DFT results

compound	space group	system	theory	remark	result	experimental value
cubic Li-Pd-Sn compound LiPd2Sn	Fm-3m	neutral vacant Pd site, 32-atom cell, μ_i = μ_i(pure element)	LDA	doubtful: it includes the strain energy of another functional's geometry	E_f 1.11 eV	-
Si-II	-	(110) face, slab thickness = 6.8 Å	SCC-DFTB (tight binding)	-	surface energy γ 1.12 J m⁻²	Si (Fd-3m): surface energy 1.81 J/m² (single crystal, (110) face, double cantilever beam)